First-principles data

α-cristobalite SiO2(101) with 4.9 single silanols per nm², one impact of a neutral 50 eV Ar atom, incident along the normal, on a line that passes 0.60 Å from H 0.1 Å above the top and 1.31 Å from O 0.3 Å below the top, slab at 0 K, depths below the host's highest atom, negative above it; r2SCAN molecular dynamics (remark: the slab is thin for this impact; one trajectory, not a mean); projectile depth at 28.9 fs 0.87 angstrom; projectile depth at 34.8 fs 1.48 angstrom; projectile depth at 53.6 fs 3.22 angstrom; projectile depth at 74.9 fs 4.85 angstrom; projectile depth at 167.1 fs 4.31 angstrom; projectile depth at 272 fs 3.75 angstrom
fluorinated monoclinic HfO2(-111), with 18.3 F per nm², after adding 6.1 HF per nm², one impact of a neutral 50 eV Ar atom, incident along the normal, aimed at a point 0.1 Å from the highest Hf atom, on a line that passes 1.11 Å from F 1.6 Å above the top and 1.72 Å from F 1.2 Å above the top, slab at 0 K, depths below the host's highest atom, negative above it; r2SCAN molecular dynamics (remark: one trajectory, not a mean); projectile depth at 27.4 fs -1.42 angstrom; projectile depth at 37.3 fs -1.88 angstrom; projectile depth at 46 fs -2.44 angstrom; projectile depth at 54.6 fs -3.00 angstrom; projectile depth at 62.9 fs -3.55 angstrom